Calculations on the gas-phase dissociative electron attachment e⁻ + Si(NMe2)(OH) → Si(OH) + NMe2⁻ with B2GP-PLYP-D3(BJ)//ωB97X-D3(BJ) (remark: not checked against measurements) yield a thermochemical threshold energy at 0 K of 3.55 eV. Calculations on a-MoN (spin-restricted) with DFT-r2SCAN (remark: a learned potential made the glass) yield a mean Bader charge of Mo of 1.40 e and a mean Bader charge of N of -1.40 e. With transition-state theory with Eckart tunneling on PBE0-D3(BJ)//ωB97X-D3(BJ), we obtain for the homogeneous gas-phase protolytic reaction between Rh(CH$_{2}$CHCH$_{2}$)(CO)$_{2}$ and HCl producing RhCl(CO)$_{2}$ and CH$_{3}$CHCH$_{2}$ (remark: the same calculation in ωB97M-V missed its lab check on rates; a lower saddle may exist) a log10 of the rate constant in cm³ molecule⁻¹ s⁻¹ (100 °C, high-pressure limit) of -21.4, a log10 of the rate constant in cm³ molecule⁻¹ s⁻¹ (200 °C, high-pressure limit) of -19.8, a log10 of the rate constant in cm³ molecule⁻¹ s⁻¹ (300 °C, high-pressure limit) of -18.6 and a log10 of the rate constant in cm³ molecule⁻¹ s⁻¹ (400 °C, high-pressure limit) of -17.8. With PBE0-D3(BJ)//ωB97X-D3(BJ), we obtain for gaseous NbBr (name: niobium monobromide) (remark: not checked against measurements) a vertical ionization energy of 7.29 eV, an adiabatic ionization energy of 7.18 eV and a vertical electron affinity of 1.10 eV. Calculations on the BN/Ru(10$\bar{1}$5) adsorption system with optB88-vdW//rev-vdW-DF2 (remark: the same calculation in rev-vdW-DF2 missed its lab check) yield a formation energy (against BH3(g), NH3(g) and H2(g)) of -2.19 eV. With HISS, we obtain for interstitial oxygen near the interface between amorphous Al$_{2}$O$_{3}$ and the underlying amorphous InGaZnO$_{4}$ (host a-InGaZnO$_{4}$, depth from interface 1: 0.5 Å, bonded neighbors: 1 O at q = +2, 2 Ga and 1 Zn at q = -2) (remark: one site in one model; includes a wider rearrangement of the stack; the defect moves or rebonds away from this site; the same calculation in HSE06 missed its lab check) an effective correlation energy U (charge 0) of 0.86 eV. With r²SCAN on r²SCAN+rVV10 geometries, we obtain for one CH4 molecule in amorphous Si:H at 10 at.% H concentration (cell composition H$_{12}$Si$_{108}$) (remark: not checked against measurements; a learned potential made the glass; in some cells a lower path may be missing, or what the saddle joins is unconfirmed, or the barrier is only a lower bound for its path, or one of the path's saddles is unconfirmed, so the barrier may be too low) a barrier to permeation (highest point of the easiest path through the glass, relative to the free gas, median over 5 cells) of 5.15 eV and a barrier to diffusion (highest point of the easiest path through the glass, relative to the lowest site, median over 5 cells) of 5.17 eV. With DFT-PBEsol, we obtain for Cd$_{3}$In (Pm$\bar{3}$m) (remark: not checked against measurements; the lattice has imaginary phonons at 295 K in one or more functionals) a ballistic conductance per area (across the (001) plane) of 0.908 ×10¹⁵ S/m², a ballistic conductance per area (across the (110) plane) of 0.900 ×10¹⁵ S/m², a ballistic conductance per area (across the (111) plane) of 0.890 ×10¹⁵ S/m² and a ballistic conductance per area (mean over all planes) of 0.898 ×10¹⁵ S/m². Calculations on the reaction As-Se + H2O → As-OH + H-Se of one molecule with one As-Se bond in amorphous As2Se3 (at one 2.52 Å bond picked for a low transition state, with the attacked As bonded to 3 Se, and the leaving Se to 2 As at an angle of 87° to the bond) with r²SCAN+rVV10 (remark: barely checked against measurements; a learned potential made the glass; probably about 0.2 eV too low, to judge by coupled cluster on molecules; includes a lasting rearrangement of the glass) yield a transition-state energy (relative to the free gas and the empty glass) of 0.48 eV. With ωB97M-V//ωB97X-D3(BJ), we obtain for the gas-phase dissociation SiMe(OEt)2⁻ → SiMe(OEt)⁻ + OEt (remark: not checked against measurements; a structure keeps a stray imaginary mode) a dissociation energy at 0 K of 4.41 eV. With ωB97M-V/C-PCM//B3LYP-D4, we obtain for NH$_{4}$⁺-assisted cleavage by F⁻ of the Si–O bond in a Si(OH)F$_{2}$-OSiH$_{3}$ cluster representing SiO$_{2}$ in water (3 more waters included explicitly, 1 mol dm⁻³ etchant with its components already associated, proceeds associatively) (remark: this method missed its lab check; the vibrations don't confirm a saddle) a Gibbs energy of the fourth transition state relative to the separated reactants (Si-O breaks, 25 °C) of 30.1 kJ/mol. Calculations on an O atom (of a hydroxyl; neighbours Ga at 1.88 Å (which has 4 O), Zn at 2.10 Å (5 O), Zn at 2.23 Å (5 O); H at 0.973 Å; 0.97 Å from the defect) at interstitial H (charge +1; as a hydroxyl; nearest metals Ga at 2.4 Å, Zn at 2.5 Å, Zn at 2.7 Å, Zn at 2.8 Å and Ga at 2.9 Å) in a-InGaZnO$_{4}$ (1 eV broadening applied, energy calibrant: measured ZnO peak) with LAK with a full core hole on r²SCAN geometries (remark: such values missed their lab check; a learned potential made the glass; includes a lasting rearrangement of the glass) yield an onset of the O K-edge absorption (where the cross-section reaches 0.25 Mb) of 534.18 eV, a centroid of the O K-edge absorption (over 528 to 548 eV) of 539.43 eV, a peak energy of the O K-edge absorption (1st of 2 peaks) of 536.8 eV and a peak energy of the O K-edge absorption (2nd of 2 peaks) of 540.1 eV. With rev-vdW-DF2, we obtain for the step NH$_{3}$* + Br* → NH$_{2}$* + HBr* on Mo(110) with a preadsorbed Br coverage of 3.6 nm⁻² (lateral cell area: 1.12 nm²) (remark: not checked against measurements) a reaction energy (each species adsorbed separately) of 1.53 eV. With PBE0-D3(BJ)//ωB97X-D3(BJ), we obtain for gaseous Rh(OMe)⁻ (doublet, anion of: methoxorhodium) (remark: a ground state's spin is unsure) an electronic energy of the quartet relative to the doublet of -0.01 eV. With LAK on r²SCAN geometries, we obtain for a Zn atom (bonded to 4 O at 1.91 to 2.03 Å) in amorphous indium gallium zinc oxide with an atomic ratio of In:Ga:Zn = 1:4:1 (non-defective cell, melt-quench realization 1) (remark: such values missed their lab check; a learned potential made the glass) a quadrupole coupling C_Q of ⁶⁷Zn of 26.5 MHz. With PBEsol (partly with r²SCAN force constants) + T-matrix and Boltzmann transport, we obtain for substitutional Ni on the Zn site ($\mathrm{Ni_{Zn}}$) in wurtzite zinc oxide (P6$_{3}$mc) (q = +1, S = 3/2, n$_{def}$ = 1×10²⁰ cm⁻³, without phonon–carrier scattering, orientational average) (remark: the same calculation in r2SCAN missed its lab check on dopants that give free carriers; leaves out scattering by the defect's spin or reorientation) a lattice thermal conductivity at 300 K (with only the defect's mass change) of 46.2 W/(m K). Calculations on an O vacancy near the interface of a-Al$_{2}$O$_{3}$ on In$_{2}$O$_{3}$(001) in the bixbyite (Ia-3) structure (a-Al$_{2}$O$_{3}$ side, 0.1 Å from interface 1, local coordination 2 Al + 2 In) with DFT-HSE06 (remark: one site in one model; one charge is only metastable; a nearby site is lower; a lower state of another sort isn't counted; includes a wider rearrangement of the stack; not converged with the cell's size; a lower structure may be missing; this method missed its lab check; includes rebonding) yield a mass-weighted displacement ΔQ between the charge states (+2/0) of 13.9 amu^½ Å. Calculations on the reaction O-H* + CoCp(CO)2 → O-Co(CO)2* + CpH (CoCp(CO)2 = dicarbonyl(cyclopentadienyl)cobalt) on amorphous SiO$_{2}$ film surface with an areal OH density of 4.1/nm² (1.45 nm² slab cell, gas phase at 10 Pa) with transition-state theory on rev-vdW-DF2//r²SCAN+rVV10 (remark: this method missed its lab check on sticking probabilities; a lower path may exist; one patch of a glass that a learned potential made; other bonds change too; the slab has a lower form) yield a Arrhenius activation energy of the reaction from the adsorbed state (250 °C) of 1.89 eV, a log10 of the rate constant of the reaction from the adsorbed state in s⁻¹ (250 °C) of -5.1, a log10 of the reverse rate constant in s⁻¹ (250 °C) of 7.0 and a log10 of the reaction probability per collision (250 °C) of -15.8. Calculations on interstitial H next to interstitial H in hexagonal La2O3 (P-3m1) (charge -1, spin 1/2, about C2 symmetry, nucleus: O with 4 La at 2.36 to 2.45 Å and 1 H at 2.46 Å, 2.46 Å from the atom with the most spin, mean of 2 alike) with DFT-HSE06 (remark: this charge is never the stable one) yield a net p spin on the atom (in its PAW sphere) of 0.050 electrons. Calculations on interstitial He at the (5,3) triple Shockley stacking fault on the (0001) plane of SiC (silicon carbide) (P6$_{3}$mc) (4H polytype, Zhdanov stacking sequence running towards the silicon face, in the 0 charge state) with r²SCAN (VASP) yield a Bader charge of He (on the lowest site in or beside the fault) of -0.1 e, a shortest He-Si distance (on the lowest site in or beside the fault) of 2.009 Å, a Bader charge of He (far from the fault) of -0.1 e, a shortest He-Si distance (far from the fault) of 2.010 Å and a relaxation volume (far from the fault) of 3.4 Å³. With r²SCAN+rVV10, we obtain for the reaction N-H* + Mo(C6H6)2 → N-Mo(C6H6)(C6H6·H)* on β-Si3N4(0001) with 6.0 OH and 6.0 NH per nm² (1.50 nm² cell) (remark: this method missed its lab check on barriers; a higher saddle may lie on the way; a lower path may exist; from a constrained structure, not a true saddle; its electronic state is in doubt; the path was followed in a higher electronic state; the saddle may be that of another motion; the slab has a lower form) an activation barrier (from the adsorbed state) of 2.72 eV. With HSE06 on r²SCAN geometries, we obtain for an O atom (bonded to 3 In and 1 Zn; 2.90 Å from the defect) at an O vacancy (charge 0; the missing O was bonded to 3 In and 1 Zn; nearest metals In at 2.0 Å, In at 2.4 Å, Zn at 2.6 Å, In at 2.8 Å and Zn at 3.4 Å) in amorphous In-Zn oxide (In:Zn = 1:1) (remark: such values missed their lab check; a learned potential made the glass) a quadrupole coupling C_Q of ¹⁷O of -1.67 MHz. With transition-state theory on ωB97M-V//PBE0-D3(BJ), we obtain for the gas-phase reaction GaH2(NiPr2) → GaH3 + iPrN=CMe2 (remark: not checked against measurements) a log10 of the high-pressure rate constant in s⁻¹ (200 °C) of -1.8, a log10 of the high-pressure rate constant in s⁻¹ (300 °C) of 0.9 and a log10 of the high-pressure rate constant in s⁻¹ (400 °C) of 2.7. With harmonic transition-state theory on r²SCAN+rVV10//rev-vdW-DF2, we obtain for the reaction AlClI3* → AlClI2* + I* on Al-terminated Al3Ti(110) (remark: the same calculation in rev-vdW-DF2 missed its lab check on barriers; further bonds break past the saddle) a log10 of the backward rate constant in s⁻¹ (300 °C, per site at unit coverages) of 4.4. Calculations on IrBr$_{3}$ (iridium(III) bromide) (C2/m) with r²SCAN+rVV10//rev-vdW-DF2 (remark: not checked against measurements; has imaginary modes) yield a formation energy (from solid Ir and Br₂ gas) of -0.62 eV/atom. Calculations on B$_{2}$ReTi$_{2}$ (P4/mbm) (geometry optimized at the r²SCAN level) with r²SCAN + SOC + Boltzmann transport with a constant mean free path (remark: the same calculation in r2SCAN missed its lab check; so anisotropic that a polycrystal's value can lie far from the mean) yield an apparent carrier density from the size of the mean Hall coefficient at 295 K of 3.15 ×10²² cm⁻³ and a Hall mobility at 295 K per nm of mean free path of 1.04 cm²/(V s). Calculations on the reaction Ru(tmm)(CO)* → Ru(CO)* + tmm* on Ru/Si-terminated CsCl-type RuSi(110) (tmm: trimethylenemethane) with harmonic transition-state theory on rev-vdW-DF2 (remark: this method missed its lab check on barriers; the barrier may be too low, as DFT didn't follow the whole path; DFT didn't follow the whole path) yield a log10 of the forward rate constant in s⁻¹ (200 °C) of -5.7, a log10 of the forward rate constant in s⁻¹ (300 °C) of -2.4, a log10 of the forward rate constant in s⁻¹ (400 °C) of -0.1 and a log10 of the backward rate constant in s⁻¹ (300 °C, per site at unit coverages) of 5.4. Calculations on the etch step (*Si)SiHF2 → *SiH + SiF2(g) (SiF2 leaving) on Si(111), with one H on each top Si atom (1.15 nm² cell) with transition-state theory on r²SCAN+rVV10 (remark: this method missed its lab check on barriers) yield a log10 of the rate constant of crossing the barrier in s⁻¹ (25 °C) of -24.6, a log10 of the rate constant of crossing the barrier in s⁻¹ (250 °C) of -8.5 and a log10 of the rate constant of crossing the barrier in s⁻¹ (600 °C) of 0.1. With r²SCAN + SOC + Boltzmann transport with a constant mean free path, we obtain for MgPPd$_{5}$ (P4/mmm) (geometry optimized at the r²SCAN level) (remark: not checked against measurements) a transverse orbital magnetoresistance Δρ/ρ (averaged over three axes, with field times mean free path at 100 T nm) of 1.4 %, a transverse orbital magnetoresistance Δρ/ρ (averaged over three axes, with field times mean free path at 1000 T nm) of 36 %, a longitudinal orbital magnetoresistance Δρ/ρ (averaged over three axes, with field times mean free path at 100 T nm) of 0.46 % and a longitudinal orbital magnetoresistance Δρ/ρ (averaged over three axes, with field times mean free path at 1000 T nm) of 9.7 %. Calculations on the gas-phase DEA pathway from ScO(OH) to the fragment anion OH⁻ and its neutral counterpart ScO with PBE0-D3(BJ)//ωB97X-D3(BJ) (remark: not checked against measurements) yield a thermochemical threshold energy at 0 K of 3.01 eV. Calculations on an F atom (bonded to Ti) of intact adsorbed TiF4 on bare Rh(111) slab (θ = 1.01 nm⁻²) with RPBE ΔSCF on r²SCAN+rVV10 geometries (remark: not checked against measurements) yield a core-level F 1s binding-energy shift (relative to F bonded to Ti in gaseous TiF4, after adding the adsorbate-free surface's work function) of -3.87 eV. With optB88-vdW//rev-vdW-DF2, we obtain for an adlayer of atomic N on Si-terminated TiSi(210) (axes b < c < a) (0.97 nm² cell) (remark: not checked against measurements) a mean formation energy per adsorbate (1.0 per nm², against N2(g)) of -1.24 eV, a mean formation energy per adsorbate (4.1 per nm², against N2(g)) of -1.24 eV, a mean formation energy per adsorbate (6.2 per nm², against N2(g)) of -1.14 eV and a mean formation energy per adsorbate (8.2 per nm², against N2(g)) of -1.08 eV.